transition-state theory on rev-vdW-DF2//r²SCAN+rVV10 predicts that the reaction MoOCl4 → MoOCl3* + Cl* (opening one of the surface's Si-O bonds) on amorphous SiO<sub>2</sub> with 4.1 Si-CH<sub>3</sub> groups/nm² (supercell area 1.45 nm², p<sub>gas</sub> = 10 Pa) (remark: this method missed its lab check on sticking probabilities; a higher saddle may lie on the way; may include the release of crowding strain; one patch of a glass that a learned potential made; the slab may have a lower form; with estimated vibrations) has a log k (base 10, k in s⁻¹) for the surface reaction from the adsorbed state at 250 °C of -0.2.